DFT results

Q: What does DFT (r2SCAN) give for ordered Hf0.5Ti1.5SnC (P3m1)?
A: The optical absorption per unit volume of a small spherical particle in water between 400 and 700 nm is 13 μm²/μm³ and the optical absorption per unit volume of a small spherical particle in water between 700 and 1350 nm is 6.7 μm²/μm³.

Q: What does r²SCAN+rVV10 give for IrRuBa2Si2 (P-4m2)?
A: The optical absorption per unit volume of a small spherical particle in water between 400 and 700 nm is 19 μm²/μm³ and the optical absorption per unit volume of a small spherical particle in water between 700 and 1350 nm is 8.4 μm²/μm³.

Q: What does DFT (r2SCAN) give for Ni6YGe4 (P-6m2)?
A: The optical absorption per unit volume of a small spherical particle in water between 400 and 700 nm is 16 μm²/μm³ and the optical absorption per unit volume of a small spherical particle in water between 700 and 1350 nm is 5.9 μm²/μm³.

Task: estimate the DFT (r2SCAN) result for Al2Pt8Rh (C2/m).
Answer: optical absorption per unit volume of a small spherical particle in water between 400 and 700 nm 14 μm²/μm³ and optical absorption per unit volume of a small spherical particle in water between 700 and 1350 nm 2.8 μm²/μm³

Q: What does DFT (r2SCAN) give for Ga2Mg (P63/mmc)?
A: The optical absorption per unit volume of a small spherical particle in water between 400 and 700 nm is 5.7 μm²/μm³ and the optical absorption per unit volume of a small spherical particle in water between 700 and 1350 nm is 2.6 μm²/μm³.

Q: What does DFT (r2SCAN) give for Au2Cu (C2/m)?
A: The optical absorption per unit volume of a small spherical particle in water between 400 and 700 nm is 30 μm²/μm³ and the optical absorption per unit volume of a small spherical particle in water between 700 and 1350 nm is 1.5 μm²/μm³.

Q: What does DFT (r2SCAN) give for BaMg3Al (P21/m)?
A: The optical absorption per unit volume of a small spherical particle in water between 400 and 700 nm is 14 μm²/μm³ and the optical absorption per unit volume of a small spherical particle in water between 700 and 1350 nm is 4.9 μm²/μm³.

Task: estimate the DFT (r2SCAN) result for AlPdFeHf (F-43m).
Answer: optical absorption per unit volume of a small spherical particle in water between 400 and 700 nm 16 μm²/μm³ and optical absorption per unit volume of a small spherical particle in water between 700 and 1350 nm 6.7 μm²/μm³